Simulation summary

solution-phase reaction CH3COOH + Si(CH3)(OSiH3)3 → Si(CH3)(OSiH3)2(OC(O)(CH3)) + SiH3(OH) (solvent: water), 1 M undissociated species in pure water, implicit solvent only
functional: PBE0-D3(BJ)/SMD//B3LYP-D4
remark: checked against only a few measurements
Gibbs free energy change for the reaction at 25 °C: 27.9 kJ mol⁻¹

aqueous-phase reaction between H2O and Si(GeH3)3(OSiH3) forming Si(OH)(GeH3)2(OSiH3) and GeH4, 1 M undissociated species in pure water, implicit solvent only
functional: DLPNO-CCSD(T)/CBS//B3LYP-D4 plus ωB97M-V/SMD solvation
remark: checked against only a few measurements
Gibbs free energy change for the reaction at 25 °C: -79.5 kJ mol⁻¹

aqueous reaction H3PO4 + H6N2O2Si2 (SMILES O[Si]1(O)N[SiH2]N1) → Si(OH)2(NHSiH2NH2)(OP(O)(OH)2), 1 M undissociated species in pure water, implicit solvent only
functional: PBE0-D3(BJ)/SMD//B3LYP-D4
remark: checked against only a few measurements
Gibbs free energy change for the reaction at 25 °C: -123.4 kJ mol⁻¹

aqueous-phase reaction between HF and SiH(OH)2(GeH3) forming SiF(OH)2(GeH3) and H2, 1 M undissociated species in pure water, implicit solvent only
functional: ωB97M-V/C-PCM//B3LYP-D4
remark: checked against only a few measurements
Gibbs free energy change for the reaction at 25 °C: -130.4 kJ mol⁻¹

aqueous-phase reaction between HF and Si(GeH3)(SiH3)2(SiH2OH) forming SiH2F(OH) and SiH(GeH3)(SiH3)2, 1 M undissociated species in pure water, implicit solvent only
functional: r²SCAN-D4/SMD//B3LYP-D4
remark: checked against only a few measurements; the continuum hydrates HF too weakly
Gibbs free energy change for the reaction at 25 °C: -131.1 kJ mol⁻¹

the aqueous reaction H2O + SiCl(OSiH3)3 → SiH3(OH) + SiCl(OH)(OSiH3)2, undissociated molecules at 1 mol/L in pure water, no explicit solvent
functional: r²SCAN-D4/SMD//B3LYP-D4
remark: checked against only a few measurements
Gibbs free energy change for the reaction at 25 °C: 6.4 kJ mol⁻¹

solution-phase reaction H3PO4 + GeCl(OH)2(OGeH3) → P(O)(OH)2(OGeCl(OH)2) + GeH3(OH) (solvent: water), 1 M undissociated species in pure water, implicit solvent only
functional: r²SCAN-D4/SMD//B3LYP-D4
remark: checked against only a few measurements
Gibbs free energy change for the reaction at 25 °C: 9.5 kJ mol⁻¹

aqueous reaction H2O2 + H10OSi5 (SMILES O[SiH]1[SiH2][SiH2][SiH2][SiH2]1) → H2O + H10O2Si5 (SMILES O[SiH]1O[SiH2][SiH2][SiH2][SiH2]1), 1 M undissociated species in pure water, implicit solvent only
functional: ωB97M-V/SMD//B3LYP-D4
remark: checked against only a few measurements
Gibbs free energy change for the reaction at 25 °C: -524.8 kJ mol⁻¹
electronic energy change of the reaction: -544.4 kJ mol⁻¹

the aqueous reaction SiF2(SiH3)2 + NH3 → SiF2(NH2)(SiH3) + SiH4, undissociated molecules at 1 mol/L in pure water, no explicit solvent
functional: PBE0-D3(BJ)/SMD//B3LYP-D4
remark: checked against only a few measurements
Gibbs free energy change for the reaction at 25 °C: -76.0 kJ mol⁻¹

the aqueous reaction HCl + GeCl(OH)2(OGeH3) → GeH3(OH) + GeCl2(OH)2, undissociated molecules at 1 mol/L in pure water, no explicit solvent
functional: DLPNO-CCSD(T)/CBS//B3LYP-D4 plus ωB97M-V/SMD solvation
remark: checked against only a few measurements
Gibbs free energy change for the reaction at 25 °C: -22.5 kJ mol⁻¹

aqueous-phase reaction between HF and Si(NH2)3(NHSiH3) forming NH3 and SiF(NH2)2(NHSiH3), 1 M undissociated species in pure water, implicit solvent only
functional: ωB97M-V/SMD//B3LYP-D4
remark: checked against only a few measurements; the continuum hydrates HF too weakly
Gibbs free energy change for the reaction at 25 °C: -93.9 kJ mol⁻¹
electronic energy change of the reaction: -90.2 kJ mol⁻¹

aqueous-phase reaction between H2O and SiH2(OH)(SiH2OH) forming SiH2(OH)2 and SiH3(OH), 1 M undissociated species in pure water, implicit solvent only
functional: ωB97M-V/SMD//B3LYP-D4
remark: checked against only a few measurements
Gibbs free energy change for the reaction at 25 °C: -128.6 kJ mol⁻¹
electronic energy change of the reaction: -113.8 kJ mol⁻¹

aqueous-phase reaction between H2O2 and GeCl(OH)3 forming HCl and Ge(OH)3(OOH), 1 M undissociated species in pure water, implicit solvent only
functional: r²SCAN-D4/SMD//B3LYP-D4
remark: checked against only a few measurements
Gibbs free energy change for the reaction at 25 °C: 45.9 kJ mol⁻¹

aqueous-phase reaction between CH3C(O)OOH and Si(OH)(SiH3)2(OSiH3) forming CH3COOH and Si(OH)(SiH3)(OSiH3)2, 1 M undissociated species in pure water, implicit solvent only
functional: PBE0-D3(BJ)/SMD//B3LYP-D4
remark: checked against only a few measurements
Gibbs free energy change for the reaction at 25 °C: -520.6 kJ mol⁻¹

aqueous-phase reaction between H2O2 and GaCl2(PH2)(H2O) forming H2O and GaCl2(OPH2)(H2O), 1 M undissociated species in pure water, implicit solvent only
functional: r²SCAN-D4/SMD//B3LYP-D4
remark: checked against only a few measurements
Gibbs free energy change for the reaction at 25 °C: -318.0 kJ mol⁻¹

aqueous-phase reaction between H2O2 and GeH(OH)2(SiH3) forming H2O and GeH(OH)2(OSiH3), 1 M undissociated species in pure water, implicit solvent only
functional: LC-ωPBE-D3(BJ)/SMD//B3LYP-D4
remark: checked against only a few measurements
Gibbs free energy change for the reaction at 25 °C: -448.9 kJ mol⁻¹

the aqueous reaction H2O + SiH(SiH3)3 → SiH(OH)(SiH3)2 + SiH4, undissociated molecules at 1 mol/L in pure water, no explicit solvent
functional: DLPNO-CCSD(T)/CBS//B3LYP-D4 plus ωB97M-V/SMD solvation
remark: checked against only a few measurements
Gibbs free energy change for the reaction at 25 °C: -53.1 kJ mol⁻¹

the aqueous reaction HCl + Si(OH)3(OSi(OH)3) → SiCl(OH)3 + Si(OH)4, undissociated molecules at 1 mol/L in pure water, no explicit solvent
functional: DLPNO-CCSD(T)/CBS//B3LYP-D4 plus ωB97M-V/SMD solvation
remark: checked against only a few measurements
Gibbs free energy change for the reaction at 25 °C: 12.0 kJ mol⁻¹

solution-phase reaction H2SO4 + In(OH)2(PH2)(H2O) → S(O)2(OH)(OIn(OH)2(H2O)) + PH3 (solvent: water), 1 M undissociated species in pure water, implicit solvent only
functional: PBE0-D3(BJ)/SMD//B3LYP-D4
remark: checked against only a few measurements
Gibbs free energy change for the reaction at 25 °C: -54.9 kJ mol⁻¹

the aqueous reaction H3PO4 + Si(OSiH3)3(NHSiH3) → SiH3(NH2) + Si(OSiH3)3(OP(O)(OH)2), undissociated molecules at 1 mol/L in pure water, no explicit solvent
functional: LC-ωPBE-D3(BJ)/SMD//B3LYP-D4
remark: checked against only a few measurements
Gibbs free energy change for the reaction at 25 °C: -26.3 kJ mol⁻¹

aqueous-phase reaction between H2O and GeF(OH)3 forming HF and Ge(OH)4, 1 M undissociated species in pure water, implicit solvent only
functional: ωB97M-V/C-PCM//B3LYP-D4
remark: checked against only a few measurements
Gibbs free energy change for the reaction at 25 °C: 19.1 kJ mol⁻¹

aqueous-phase reaction between NH2OH and Si(OH)2(GeH3)2 forming Si(OH)2(GeH3)(ONH2) and GeH4, 1 M undissociated species in pure water, implicit solvent only
functional: PBE0-D3(BJ)/SMD//B3LYP-D4
remark: checked against only a few measurements
Gibbs free energy change for the reaction at 25 °C: -79.0 kJ mol⁻¹

the aqueous reaction Si(OH)2(OSiH3)(CH(CH3)2) + H2O → Si(OH)3(CH(CH3)2) + SiH3(OH), undissociated molecules at 1 mol/L in pure water, no explicit solvent
functional: LC-ωPBE-D3(BJ)/SMD//B3LYP-D4
remark: checked against only a few measurements
Gibbs free energy change for the reaction at 25 °C: 9.7 kJ mol⁻¹

aqueous-phase reaction between CH3C(O)OOH and Ge(OH)(GeH3)2(SiH3) forming CH3COOH and Ge(OH)(GeH3)2(OSiH3), 1 M undissociated species in pure water, implicit solvent only
functional: ωB97M-V/C-PCM//B3LYP-D4
remark: checked against only a few measurements
Gibbs free energy change for the reaction at 25 °C: -443.4 kJ mol⁻¹